- Te2Se [P63mc], at 1.5 GPa: r2SCAN+D3(BJ) a-axis lattice constant 4.033 Å, lattice parameter c 12.35 Å, density ρ 6.381 g/cm3, mean NN distance 2.890 Å, minimum first-shell coordination distance d_min of Se 2.840 Å, distance from Se to its farthest first-shell neighbor 2.840 Å
- Hf2S2Se4Sn [C2]: r2SCAN+rVV10 a-axis lattice constant 6.455 Å, cell length b 11.26 Å, lattice parameter c 6.206 Å, density ρ 6.300 g/cm3, mean NN distance 2.606 Å, interaxial angle β in the conventional cell 90.06 °
- As2B3Sb [Imm2]: r²SCAN a-axis lattice constant 3.490 Å, cell length b 10.47 Å, lattice parameter c 4.946 Å, density ρ 5.584 g/cm3, mean NN distance 2.098 Å, mean interatomic distance between arsenic and its 4 nearest neighbouring atoms 2.090 Å
- ZrMoS4 [R3m]: r2SCAN+D3(BJ) a-axis lattice constant 3.362 Å, lattice parameter c 36.58 Å, density ρ 4.387 g/cm3, mean NN distance 2.488 Å
- rutile SnO2 [P42/mnm], -1% uniaxial strain along [001]: r²SCAN a-axis lattice constant 4.783 Å, lattice parameter c 3.176 Å, density ρ 6.890 g/cm3, mean NN distance 2.062 Å, minimum first-shell coordination distance d_min of Sn 2.062 Å, distance from Sn to its farthest first-shell neighbor 2.066 Å [measured: unstrained SnO2 (P42/mnm): density = 7 g/cm³ (288 to 298 K); unstrained SnO2 (cassiterite, P42/mnm): a = 4.73, c = 3.18 Å]
- orthorhombic cesium lead bromide, +1.6% axial strain in the [010] direction: r²SCAN a-axis lattice constant 9.767 Å, cell length b 4.685 Å, lattice parameter c 16.89 Å, density ρ 4.983 g/cm3, mean NN distance 3.121 Å, minimum first-shell coordination distance d_min of Cs 3.708 Å [measured: CsPbBr3 (perovskite, Pnma): a = 5.874 Å (on the paper's own axes); unstrained CsPbBr3 (orthorhombic, Pnma): density = 4.86 g/cm³]
- Cd3MgSSe3 [Pm]: r²SCAN a-axis lattice constant 6.939 Å, cell length b 4.256 Å, lattice parameter c 7.385 Å, density ρ 4.801 g/cm3, mean NN distance 2.571 Å, interaxial angle β in the conventional cell 90.18 °
- Al2NiSrZn [I4mm]: GGA-PBEsol a-axis lattice constant 4.162 Å, lattice parameter c 10.86 Å, density ρ 4.690 g/cm3, mean NN distance 2.579 Å